Calculated properties

1. Ga2AlSb3 [Imm2], +3% strain applied along the [100] axis: DFT (PBE) longest distance from Al to its first shell of neighbours 2.723 Å, mean transverse strain -0.664 %
2. ordered Ba0.5Sr0.5TiO3 [P4mm], +3% biaxial strain parallel to (001): rigid-ion Morse (force field) volume 12.8 Å³ per atom
3. HfVS4 [C2/m], no spin: DFT-LDA (remark: doubtful: it includes the strain energy of another functional's geometry) energy relative to the ferromagnetic start -31.78 meV per V atom
4. ordered Al0.5Ga0.5BAs2 [P-42m]: MACE-MPA-0 (machine-learned potential) shear modulus (Hill average) 39.39 GPa, Young's modulus (Hill average) 101.4 GPa, elastic constant C11 104.3 GPa, elastic constant C12 57.07 GPa, elastic constant C13 63.55 GPa, elastic constant C33 148.5 GPa
5. ordered W0.5Mo0.5Te2, atomically thin sheet, biaxially strained in plane by +1.6%: r2SCAN meta-GGA energy relative to the unstrained cell 6.262 meV/atom, mean in-plane stress, positive in tension 1.662 N/m
6. WSSe [R3m]: PBE+D3(BJ) lowest optical phonon at the zone centre (negative if imaginary) 201.3 cm⁻¹
7. Li3PS2Se2 [Fmm2], -3% uniaxial strain along [001]: DFT (PBEsol) mean electron mass 0.62 electron masses
8. YLuSi2O7 [C2/m]: DFT (PBEsol) hole mass (harmonic mean over directions) 2.677 m_e
9. wurtzite aluminum antimonide [P6_3mc]: DFT-LDA theoretical band gap 1.06 eV [measured: AlSb (cubic, F-43m): band gap = 1.62 eV (298 K)]
10. ordered ScIn0.5Ga0.5O3 [Cm]: HSE06 hybrid DFT theoretical band gap 4.62 eV
11. BN, sheet: r2SCAN meta-GGA lowest optical phonon at the zone centre (negative if imaginary) 828.8 cm⁻¹
12. KBTe2 [Cm], at 5 GPa: PET-OMat-S (machine-learned potential) volume 26.2 Å³ per atom
13. Ba2MgIrO6 [Fm-3m], P = 20 GPa: PET-OMat-S (machine-learned potential) (remark: not the ground state) volume 12.0 Å³ per atom
14. Ag3Zn3Pb2 [Pmm2]: r2SCAN meta-GGA density of states within about 0.2 eV of the Fermi level 0.312 states/eV per atom
15. MoTaTe4 [P-6m2], -1% biaxial strain parallel to (0001): rev-vdW-DF2 lattice constant a 3.570 Å, lattice constant c 13.99 Å, density 8.469 g/cm³, mean distance to the nearest neighbour 2.762 Å, shortest distance from Te to its first shell of neighbours 2.737 Å, longest distance from Te to its first shell of neighbours 2.786 Å
16. CdMnSe2 [Cm], +1.5% strain applied along the [001] axis: PBE0 net moment 0.00 μB per atom